Th2CN [R-3m, #166] was studied in isotropic Eliashberg theory in PBEsol, where its isotropic Eliashberg T_c equals 2.3 K. Cd2Pd2Ra [I4/mmm, #139] was studied in isotropic Eliashberg theory in PBEsol, where its isotropic Eliashberg T_c equals 0.0 K.